Simulation summary

Q: What does HISS give for interstitial O in amorphous In-Ga-Zn oxide (In:Ga:Zn = 1:1:2) (at a site where it rests at charge 0 as a peroxide ion, with O bonded to Ga at 1.89 Å, Ga at 1.97 Å, and O bonded to Zn at 2.10 Å, In at 2.14 Å, Fermi level at the conduction band minimum, against ½O2) (remark: a learned potential made the glass; not checked against measurements, and a related check on crystals missed; a single hole may be bound too weakly; one site in one model)?
A: The formation energy in charge state -1 is -0.09 eV.

Task: estimate the PBEsol on HSE06 geometries result for a Si-for-Al substitution neighboring an Al vacancy (Si_Al–V_Al) in alpha-Al₂O₃ (charge 0, spin 1, about C1 symmetry, nucleus: O with 3 Al at 1.77 to 1.85 Å, 3.11 Å from the atom with the most spin).
Answer: ¹⁷O isotropic hyperfine coupling constant -8.73 MHz, anisotropic ¹⁷O hyperfine coupling constant b (A∥ = a + 2b) -13.2 MHz and spin density integrated over the atom's Voronoi cell 0.174 electrons

Task: estimate the DD-r2SCAN + one-dimensional multiphonon theory with HSE06 coupling result for interstitial N in InGaZnO4 (space group P2/m) (with its cations ordered, net spin 1 μB at charge +2 and 2 μB at charge +1, in a metastable form at charge +2) (remark: one charge is never the lowest (negative U); other routes probably dominate; such values missed their lab check badly, and real capture can be far faster).
Answer: direct nonradiative multiphonon electron capture cross section at room temperature, initial charge state +2 3.5e-20 cm²

Task: estimate the transition-state theory on r2SCAN+rVV10 result for TaCl5 adsorbed on a full inhibitor layer of (dimethylamino)trimethylsilane (bound by SiMe3(NMe2) + H* → SiC3H9* + C2H7N; 0.7 per nm²) on methylated amorphous SiO₂ with 2.8 × 10¹⁴ Si-CH₃/cm² and 1.4 × 10¹⁴ OH/cm² (SiOCH model) (cell footprint 1.45 nm², gas pressure set to 10 Pa) (remark: not checked against measurements; one patch of a glass that a learned potential made; the slab may have a lower form; with estimated vibrations).
Answer: lg θ_eq for molecular adsorption at 400 °C, with no reactions considered -9.9